DFT results

Within PBEsol at r2SCAN's lattice, antisite nitrogen on the gallium sublattice in wurtzite GaN (space group P6₃mc) (C3v-symmetric defect, net charge 0) (remark: the structure may be metastable in r2SCAN; further local modes may be missing; may depend on the cell's size and k-points) is found to have an interatomic distance d_N–N from the defect N, averaged over 3 adjacent N atoms of 1.521 angstrom.